First-principles data

SevenNet-0 (machine-learned potential) run on rhombohedral ordered In0.5Ga0.5AlO3 (R3, No. 146) finished: E_f = -2.35 eV atom⁻¹
PBE run on hexagonal Co3Ta2Ge (P63/mmc, No. 194) finished: E_f = -0.34 eV atom⁻¹